{"compound": "GaSiO3", "space_group": "P-31m", "method": "PBEsol", "crystallographic density D_x [g cm⁻³]": 4.22, "energy above the convex hull of competing phases [meV/atom]": 11}
{"compound": "LiSn4Se8", "space_group": "F-43m", "method": "r2SCAN+rVV10", "crystallographic density D_x [g cm⁻³]": 5.54, "energy above the convex hull of competing phases [meV/atom]": 8, "cohesion energy [eV atom⁻¹]": 3.41, "DOS at the Fermi level [per eV per atom]": 0.20}
{"compound": "Gd2HgO4", "space_group": "P-3m1", "method": "r²SCAN", "crystallographic density D_x [g cm⁻³]": 8.31, "energy above the convex hull of competing phases [meV/atom]": -38, "cohesion energy [eV atom⁻¹]": 5.65}
{"compound": "marcasite-type RuTe2", "space_group": "Pnnm", "method": "r²SCAN", "crystallographic density D_x [g cm⁻³]": 8.53, "energy above the convex hull of competing phases [meV/atom]": -398, "cohesion energy [eV atom⁻¹]": 4.01, "lab value": "RuTe2 (pyrite, Pa-3): density = 9.066 g/cm³"}